diffusion of the interstitial H along the coincidence interface of Al3Sc(111) with Ti-terminated TiN(111), 1:4 lattice match, 0° rotation, strains of -3.4% and -3.4% in TiN by RPBE (remark: the same calculation in r2SCAN missed its lab check; an idealized interface) → energy change on moving the defect from bulk Al3Sc to the boundary (negative if energetically favourable) -1.29 eV
diffusion of the Al vacancy along the coincidence interface of Al3Sc(111) with Si-terminated 3C-SiC(111), 4:13 lattice match, 13.9° rotation, strains of 4.1% and 4.1% in SiC by r²SCAN (remark: this method missed its lab check; an idealized interface) → energy change on moving the defect from bulk Al3Sc to the boundary (negative if energetically favourable) -0.77 eV
diffusion of the Sc vacancy along the coincidence interface of Al3Sc(111) with Ti(0001), 1:4 surface cells in registry, relative rotation 0°, titanium strained by -1.6% and -1.6% by r²SCAN (remark: this method missed its lab check; an idealized interface) → energy change on moving the defect from bulk Al3Sc to the boundary (negative if energetically favourable) -0.04 eV
diffusion of the Sc vacancy along the coincidence interface of Al3Sc(111) with N-terminated WC-type TaN(0001), 1:4 lattice match, 0° rotation, strains of -1.6% and -1.6% in TaN by RPBE (remark: the same calculation in r2SCAN missed its lab check; an idealized interface) → energy change on moving the defect from bulk Al3Sc to the boundary (negative if energetically favourable) -0.64 eV
diffusion of the Al self-interstitial along the coincidence interface of Al3Sc(111) with O-terminated α-quartz SiO2(0001), matched at 3:4 surface cells, rotated by 30°, SiO2 strained by 1.7% and 1.7% by GGA-PBEsol (remark: the same calculation in r2SCAN missed its lab check; an idealized interface; a lower structure may exist) → energy change on moving the defect from bulk Al3Sc to the boundary (negative if energetically favourable) -2.86 eV
diffusion of the Al vacancy along the Σ11 (113)[1-10] symmetric tilt grain boundary in L12 Al3Sc by RPBE (remark: not checked against measurements) → energy change on moving the defect from bulk Al3Sc to the boundary (negative if energetically favourable) 0.05 eV